Calculated properties

Crystal	Case	Theory	Remark	Result
amorphous In-Zn oxide (In:Zn = 2:1)	In atom (bonded to 5 O; 3.78 Å from the defect) at interstitial H (charge -1; as H on metal; nearest metals Zn at 1.6 Å, Zn at 1.7 Å, In at 2.9 Å, In at 3.3 Å and Zn at 3.6 Å)	LAK on r²SCAN geometries	such values missed their lab check, which had only other elements; a learned potential made the glass; usually not the lowest form at this charge; includes a lasting rearrangement of the glass	¹¹⁵In NMR quadrupolar coupling parameter C_Q 152 MHz
In-Ga-O in the amorphous phase (In:Ga at. ratio 3:1)	In atom (bonded to 6 O at 2.13 to 2.35 Å), defect-free quenched configuration #6	r2SCAN	such values missed their lab check, which had only other elements; a learned potential made the glass	¹¹⁵In NMR quadrupolar coupling parameter C_Q 78 MHz; asymmetry parameter of the nuclear quadrupole interaction 0.61